* triclinic Pd2Ni13 (space group P-1, No. 2): r2SCAN elastic stiffness C45 -2.6 GPa, elastic stiffness C46 -10.4 GPa, elastic stiffness C56 11.3 GPa
* tetragonal Zn9Ni2Y (space group I41/amd, No. 141): r2SCAN elastic stiffness C11 157 GPa, elastic stiffness C12 108 GPa, elastic stiffness C13 65.8 GPa, elastic stiffness C33 201 GPa, elastic stiffness C44 40.0 GPa, elastic stiffness C66 40.8 GPa